Computed values

HCN adsorbate on Ru(10-11) by detailed balance with unit sticking on optB88-vdW//rev-vdW-DF2 (remark: the same calculation in rev-vdW-DF2 missed its lab check on binding energies) → lg(k_des/s⁻¹) at T = 200 °C -7.2, lg(k_des/s⁻¹) at T = 300 °C -3.0, lg(k_des/s⁻¹) at T = 400 °C 0.0
SiH3OCH(CH2N(CH3)2)(CH3) fragment on Ni–Si-terminated NiSi (111) by detailed balance with unit sticking on optB88-vdW//rev-vdW-DF2 (remark: the same calculation in rev-vdW-DF2 missed its lab check on binding energies; some starts fell apart, so it may be short-lived) → lg(k_des/s⁻¹) at T = 200 °C 5.7, lg(k_des/s⁻¹) at T = 300 °C 7.8, lg(k_des/s⁻¹) at T = 400 °C 9.2
AlCl3 adsorbed on Mo(321) by detailed balance with unit sticking on RPBE//rev-vdW-DF2 (remark: the same calculation in rev-vdW-DF2 missed its lab check on binding energies; some starts fell apart, so it may be short-lived) → lg(k_des/s⁻¹) at T = 200 °C -6.3, lg(k_des/s⁻¹) at T = 300 °C -2.3, lg(k_des/s⁻¹) at T = 400 °C 0.4
SiI4 adsorbed on the silicon-terminated (021) face of the C49 polymorph of TiSi2 (a axis shortest, b axis longest) by detailed balance with unit sticking on r2SCAN+rVV10//rev-vdW-DF2 (remark: the same calculation in rev-vdW-DF2 missed its lab check on binding energies; some starts fell apart, so it may be short-lived) → lg(k_des/s⁻¹) at T = 200 °C 11.2, lg(k_des/s⁻¹) at T = 300 °C 12.2, lg(k_des/s⁻¹) at T = 400 °C 12.8
CO adsorbed on Rh(211) by detailed balance with unit sticking on RPBE//rev-vdW-DF2 (remark: the same calculation in rev-vdW-DF2 missed its lab check on binding energies) → lg(k_des/s⁻¹) at T = 200 °C -2.3, lg(k_des/s⁻¹) at T = 300 °C 0.9, lg(k_des/s⁻¹) at T = 400 °C 3.0
HCl adspecies on the Si termination of NbSi2(10-12) by detailed balance with unit sticking on optB88-vdW//rev-vdW-DF2 (remark: the same calculation in rev-vdW-DF2 missed its lab check on binding energies) → lg(k_des/s⁻¹) at T = 200 °C 11.4, lg(k_des/s⁻¹) at T = 300 °C 11.8, lg(k_des/s⁻¹) at T = 400 °C 12.0
Si2H6 adsorbed on Mo/Si-terminated tetragonal MoSi2(110) by detailed balance with unit sticking on rev-vdW-DF2 (remark: this method missed its lab check on binding energies; an adsorbate has partly split) → lg(k_des/s⁻¹) at T = 200 °C -5.5, lg(k_des/s⁻¹) at T = 300 °C -1.5, lg(k_des/s⁻¹) at T = 400 °C 1.2
O2 adsorbed on Al-terminated γ-TiAl(110) by detailed balance with unit sticking on r2SCAN+rVV10//rev-vdW-DF2 (remark: the same calculation in rev-vdW-DF2 missed its lab check on binding energies; a stray imaginary mode, so a lower structure may lie near; some starts fell apart, so it may be short-lived; the slab's lower magnetic state isn't used) → lg(k_des/s⁻¹) at T = 200 °C -2.2, lg(k_des/s⁻¹) at T = 300 °C 0.8, lg(k_des/s⁻¹) at T = 400 °C 3.0
AlCl adsorbed on Ir(111) by detailed balance with unit sticking on r2SCAN+rVV10//rev-vdW-DF2 (remark: the same calculation in rev-vdW-DF2 missed its lab check on binding energies) → lg(k_des/s⁻¹) at T = 200 °C -27.9, lg(k_des/s⁻¹) at T = 300 °C -20.3, lg(k_des/s⁻¹) at T = 400 °C -15.0
SiCl3OH adspecies on the Si termination of Mo3Si(110) by detailed balance with unit sticking on rev-vdW-DF2 (remark: this method missed its lab check on binding energies) → lg(k_des/s⁻¹) at T = 200 °C 11.5, lg(k_des/s⁻¹) at T = 300 °C 12.4, lg(k_des/s⁻¹) at T = 400 °C 13.0
adsorbed atomic F on Al-terminated Al3Ta(110) by detailed balance with unit sticking on r2SCAN+rVV10//rev-vdW-DF2 (remark: the same calculation in rev-vdW-DF2 missed its lab check on binding energies) → lg(k_des/s⁻¹) at T = 200 °C -42.7, lg(k_des/s⁻¹) at T = 300 °C -32.7, lg(k_des/s⁻¹) at T = 400 °C -25.7
SiF3I adspecies on the Si termination of TaSi2(10-12) by detailed balance with unit sticking on optB88-vdW//rev-vdW-DF2 (remark: the same calculation in rev-vdW-DF2 missed its lab check on binding energies) → lg(k_des/s⁻¹) at T = 200 °C 12.2, lg(k_des/s⁻¹) at T = 300 °C 12.8, lg(k_des/s⁻¹) at T = 400 °C 13.2